Calculated properties

When the reaction HCOOH* → HCO* + OH* on Ru(10-15) precovered with 2.2 tmm per nm² (1.35 nm² cell, tmm: trimethylenemethane) is calculated with harmonic transition-state theory on RPBE//rev-vdW-DF2 (remark: the layer has a lower arrangement that the search missed; counts from the reactant's rearranged layer; the search may have missed a lower arrangement of the layer; any barrier to entering the layer is left out), the decadic logarithm of the reactive sticking coefficient at 300 °C in the absence of blocking by the layer is -3.6.
When V_O + F near the interface of a-HfO2 on a-SiO2 (5.5 Å into the amorphous HfO2 from interface 1) is calculated with hybrid DFT (HSE06) (remark: one site in one model; a lower structure may be missing; not checked against measurements), the binding energy E_b referenced to an isolated F atom, positive for a bound state, for the Fermi level at the valence band maximum of amorphous HfO2 is 3.08 eV and the F binding energy with E_F at midgap of a-HfO2 (free-atom reference, positive = bound) is 5.85 eV.
When an extra Bi atom in amorphous Hf41Si11N48 (relaxed from the largest voids, mean over sites) is calculated with PBEsol on r²SCAN geometries (remark: not checked against measurements; a learned potential made the glass), the E_sol (ref. bulk Bi) is 1.60 eV.
When the gas-phase dissociative electron attachment e⁻ + GeCl2(OEt) → GeCl2⁻ + OEt is calculated with CCSD(T)//ωB97X-D3(BJ) (remark: not checked against measurements; a structure keeps a stray imaginary mode), the thermodynamic energy threshold E_thr at 0 K is 0.33 eV.
We ran RPBE on r²SCAN geometries on Mo substituting for Hf (Mo_Hf) in HfC (hafnium carbide) (Fm-3m, no. 225) (remark: not checked against measurements) and found that its defect formation energy of dissolved Mo, chemical potentials fixed by bulk Mo and bulk Hf is 2.07 eV.
When a Zn atom (with a share of the trapped electrons; neighbours O at 1.89 and 2.01 Å; nearest metal Ga at 2.32 Å; 2.31 Å from the defect) at interstitial H (charge -1; as a hydroxyl; nearest metals Zn at 2.3 Å, Zn at 2.4 Å, Ga at 2.6 Å, Zn at 2.9 Å and Ga at 2.9 Å) in amorphous Ga-Zn oxide (Ga:Zn = 1:1) is calculated with DFT (r2SCAN) (remark: such values missed their lab check; a learned potential made the glass; metals trap two of the electrons; includes a lasting rearrangement of the glass), the ⁶⁷Zn C_Q is 47.3 MHz and the quadrupolar asymmetry parameter η_Q is 0.67.
We ran harmonic transition-state theory on optB88-vdW//rev-vdW-DF2 on the reaction AlH3(N(CH3)3)* → AlH2(N(CH3)3)* + H* on Al/Sc-terminated Al3Sc(111) precovered with 2.5 Me-amd per nm² (2.03 nm² cell, Me-amd: N,N'-dimethylacetamidinate) (remark: the same calculation in rev-vdW-DF2 missed its lab check on clean surfaces' barriers; the layer rearranges into a higher form than its reference, and a lower one may exist; it may split as it lands; may be too fast, as any rise to the separated fragments isn't counted) and found that its log10(k_f/s⁻¹) at 200 °C is 11.8, its log10(k_f/s⁻¹) at 300 °C is 12.0 and its log10(k_f/s⁻¹) at 400 °C is 12.1.
We ran harmonic transition-state theory on optB88-vdW//rev-vdW-DF2 on the elementary reaction SiH2I2* → SiH2I* + I* on Si-terminated WSi2(112) (tetragonal phase) at a preadsorbed Si coverage of 14.5 nm⁻² (1.24 nm² cell) (remark: the same calculation in rev-vdW-DF2 missed its lab check on clean surfaces' barriers; an adsorbed state may be short-lived; the barrier may be far too high, as the path may not begin at the reactant's lowest pose; the search may have missed a lower arrangement of the layer) and found that its log10 of the reverse rate coefficient in s⁻¹ per surface site at 300 °C, for unit coverages of the reacting species is -2.0.